- clean (110) surface of tungsten, C atom (bonded to 3 H and Al) of intact adsorbed AlMe2Cl, at a coverage of 0.88/nm²: r2SCAN ΔSCF on r2SCAN+rVV10 geometries (remark: its lab check passed, but had no case like this; at best metastable, as a reacted form is lower) C 1s binding energy (referenced to the Fermi level, calibrated to one measured line) 283.10 eV
- amorphous Al2O3 with 7.2 OH per nm², C atom (in C2H6Al; bonded to 3 H and Al; one of 2 alike) of the adsorbed product of the step O-H* + AlMe3 → O-AlMe2* + CH4, coverage 0.90 per nm²: HSE06 ΔSCF on r2SCAN+rVV10 geometries (remark: its lab check passed, but had no case like this; one small patch, and a learned potential made the glass; the surface is metastable, as it has a lower form; the product may have lower forms) C 1s core ionization energy (relative to the vacuum level of the surface with no adsorbate, calibrated using one experimental peak) 288.70 eV
- α-quartz SiO2(10-10) with 7.6 vicinal silanols per nm², C atom (in C2H8N, which has no bond to the surface; bonded to 3 H and N; one of 2 alike) of reacted HNMe2 (turned into C2H8N (with H from the slab, with no bond to the surface)), at a coverage of 0.76/nm²: r2SCAN ΔSCF on r2SCAN+rVV10 geometries (remark: its lab check passed, but had no case like this; other products may be lower) C 1s core ionization energy (relative to the vacuum level of the surface with no adsorbate, calibrated using one experimental peak) 292.60 eV
- bare β-Ga2O3(010), C atom (bonded to 3 H and N; one of 2 alike) of intact adsorbed SiMe3(NMe2), coverage 0.73 per nm²: PBEsol ΔSCF on r2SCAN+rVV10 geometries (remark: its lab check passed, but had no case like this; the surface is metastable, as it has a lower form) C 1s core ionization energy (relative to the vacuum level of the surface with no adsorbate, calibrated using one experimental peak) 291.54 eV